Task: estimate the r2SCAN on HSE06 geometries result for B on Ga's site next to Mn on Ga's site in wurtzite GaN (P63mc) (charge +1, spin 3/2, about C1 symmetry, nucleus: Ga with 4 N at 1.93 to 2.00 Å, 3.11 Å from the atom with the most spin).
Answer: ⁶⁹Ga quadrupole coupling constant 14.6 MHz and atomic spin population (Voronoi partitioning) 0.010 electrons

Task: estimate the DD-PBE0 on HSE06 geometries result for an aluminum–titanium defect pair (AlGa–TiGa) in monoclinic Ga2O3 (charge 0, spin 1/2, on the Ga site with 6 O at a mean 2.00 Å and the Ga site with 6 O at a mean 2.00 Å, about C1 symmetry, nucleus: Ga with 4 O at 1.82 to 1.86 Å, 3.33 Å from the atom with the most spin).
Answer: ⁶⁹Ga quadrupole coupling constant 15.2 MHz and atomic spin population (Voronoi partitioning) 0.003 electrons